{"formula": "bare W(110)", "case": "surface W atom (bonded to 10 W, and to Cl and Hf of the adsorbate; level with the adsorbate-free surface's top heavy atom) beside reacted HfCp2Cl2 (split into C10H9ClHf (on W), H (on W) and Cl (on W)), coverage 0.88 per nm²", "xc": "r²SCAN+rVV10", "remark": "other products may be lower", "shortest bond length W-W [Å]": 2.68, "longest bond length W-W [Å]": 3.27, "bond length W-Cl (to the adsorbate) [Å]": 2.63, "bond length W-Hf (to the adsorbate) [Å]": 3.02}